Simulation summary

We ran GGA-PBE on the (100) face of TiNbO$_{4}$ (I-4m2, tetragonal) (film thickness 7.8 Å) and found that its density of states N(E) averaged over approximately E$_{F}$ ± 0.2 eV is 0.225 states/eV per atom and its maximum local spin moment is 0.002 μB.
We ran r2SCAN+rVV10 on a neutral H interstitial defect in chromium sesquioxide (R-3c, rhombohedral) (supercell size: 40 atoms) and found that its net spin magnetisation per cell is 1 μB and its maximum local spin moment is 3.267 μB.
We ran DFT-LDA on the (101) face of rutile germanium(IV) oxide (P4$_{2}$/mnm, tetragonal) (film thickness 7.3 Å) and found that its conduction band minimum below the vacuum level is 5.9 eV.
We ran PET-OMat-S (machine-learned potential) on the (010) face of TiTa (Cmmm, orthorhombic) (film thickness 13.7 Å) and found that its surface formation energy is 1.8 J/m².
When the (110) surface of rock-salt CdTe (Fm-3m) (12.9 Å film) is calculated with GGA-PBE, the E$_{vac}$ − E$_{F}$ is 4.9 eV. Measurements on CdTe (F-43m) find a work function of 5.5 eV (approximate, p-type).
When the (110) surface of RhTaO4 (I41md) (4.7 Å film) is calculated with BLYP (remark: doubtful: it includes the strain energy of another functional's geometry), the surface formation energy is 1.0 J/m².
We ran PBE+D3(BJ) on Te incorporated on the S sublattice (site 3 of 4) in NbW$_{3}$S$_{8}$ (Pmm2, orthorhombic) (site fraction 1/16) and found that its ΔE$_{sub}$ is 1.5 eV.
When the (010) surface of Ta2AsP (Imm2) (6.8 Å film) is calculated with PET-OMAD-S (machine-learned potential), the surface formation energy is 2.6 J/m².
When the (010) face of baddeleyite-type TaNO (film thickness 7.6 Å) is calculated with GGA-PBE, the surface formation energy is 2.9 J/m².
We ran MACE-MPA-0 (machine-learned potential) on ScGaO$_{3}$ (R-3, rhombohedral) (remark: doubtful: the cell and its end members may not have kept one structure) and found that its mixing enthalpy with respect to R-3 Sc$_{2}$O$_{3}$ and R-3 Ga$_{2}$O$_{3}$ is 45.46 meV per atom.
We ran r2SCAN meta-GGA on Ba4Sn2TiRuO12 (I4/mmm) (remark: doubtful: it includes the strain energy of another functional's geometry) and found that its ΔH$_{f}$ is -2.6 eV atom⁻¹.
When In4AlSb5 (Imm2) is calculated with GGA-PBEsol, the V/N is 34 Å³/atom.
When a sheet of Sb2SSeI2 (Pmc21) (1 layer) is calculated with HSE06@PBE, the conduction band minimum below the vacuum level is 4.1 eV.
When the (10-10) face of C14 HfAl$_{2}$ (P6$_{3}$/mmc, hexagonal) (film thickness 4.5 Å) is calculated with PET-OMat-S (machine-learned potential), the surface formation energy is 1.6 J/m².
When thortveitite (Sc2Si2O7) (C2/m) is calculated with DFT-LDA, the computed widest band gap in the vicinity of the Fermi level is 4.170 eV and the computed energy gap between occupied and unoccupied states is 4.170 eV.
When the (010) face of Pb$_{2}$TiSnO$_{6}$ (Amm2, orthorhombic) (film thickness 8.0 Å) is calculated with GGA-PBE, the E$_{vac}$ − E$_{VBM}$ is 5.3 eV.
When CsRbMg$_{2}$Br$_{3}$I$_{3}$ (P-6m2, hexagonal) is calculated with RPBE, the V/N is 44 Å³/atom.
When Mo incorporated on the Rh sublattice in LiRhF$_{6}$ (R-3, rhombohedral) (site fraction 1/4) is calculated with GGA-PBE (remark: doubtful), the density of states N(E) averaged over approximately E$_{F}$ ± 0.4 eV is 0.524 states/eV per atom and the spin polarisation of the electronic states near the Fermi level is -62.44 %.
We ran PBE+D3(BJ) on the (11-20) surface of Sn3Ge (P3m1) (6.8 Å film, hydrogen-capped) and found that its computed E$_{g}$ is 1.4 eV.
We ran PW91 on the (10-10) face of Li$_{3}$Al$_{2}$GaO$_{6}$ (P31m, trigonal) (film thickness 13.9 Å) (remark: doubtful: it includes the strain energy of another functional's geometry) and found that its surface formation energy is 1.1 J/m².
When the (110) face of TiPdZn$_{2}$ (P4/mmm, tetragonal) (film thickness 8.5 Å) is calculated with PET-OMat-S (machine-learned potential), the surface formation energy is 1.2 J/m².
When Sn incorporated on the In sublattice in InGaSbAs (R3m, rhombohedral) (site fraction 1/7) is calculated with DFT-LDA (remark: doubtful), the density of states N(E) averaged over approximately E$_{F}$ ± 0.4 eV is 0.173 states/eV per atom.
When a neutral missing As atom in Cu$_{2}$Mn$_{2}$AsSb (P4mm, tetragonal) (24-atom supercell, elemental reference states) is calculated with SevenNet-l3i5 (machine-learned potential), the E$_{form}$ is 1.3 eV.
When Ga substituting for Zn (site 2 of 2) in Zn3P2S8 (P-4n2) (1 in 6) is calculated with RPBE+D3 (remark: doubtful: it includes the strain energy of another functional's geometry), the ΔE$_{sub}$ is 1.5 eV.
When Mn$_{2}$SbBi (P-6m2, hexagonal) is calculated with SevenNet-0 (machine-learned potential) (remark: without LO-TO splitting), the top zone-centre optical mode is 213 cm-1.
We ran CHGNet 0.3.0 (machine-learned potential) on the (010) face of monoclinic hafnium(IV) oxide (film thickness 5.2 Å) and found that its surface formation energy is 1.9 J/m².
When a two-dimensional crystal of ZrSnSe$_{4}$ (P2/m, monoclinic) (thickness 1 layer) is calculated with PBE+D3(BJ), the nearest-neighbor distance averaged over all atoms is 2.702 angstrom, the vertical distance between the top and bottom atoms is 3.227 angstrom, the lattice parameter a is 3.728 angstrom and the lattice parameter b is 6.714 angstrom.
When a neutral N-on-P antisite defect in Al$_{2}$NP (R3m, rhombohedral) (supercell size: 28 atoms) is calculated with GGA-PBEsol, the average outward movement of the atoms coordinating the defect site is -0.305 angstrom and the largest host-atom relaxation distance is 0.350 angstrom.
When the (100) face of LaNiBN (P4/nmm, tetragonal) (film thickness 3.8 Å) is calculated with GGA-PBE, the surface formation energy is 1.4 J/m².
We ran MACE-MPA-0 (machine-learned potential) on HfTi$_{2}$Nb$_{3}$C$_{5}$N (Cm, monoclinic) and found that its bulk elastic modulus is 289 GPa.
When a sheet of GeBiSbSe4 (R3m) (1 layer) is calculated with MACE-MPA-0 (machine-learned potential) (remark: doubtful: it includes the strain energy of another functional's geometry), the ΔH$_{f}$ is -0.3 eV atom⁻¹.
We ran MACE-MPA-0 (machine-learned potential) on germanium and found that its bulk elastic modulus is 73 GPa. Experimentally, it has a bulk modulus of 77 GPa (experimental reference value).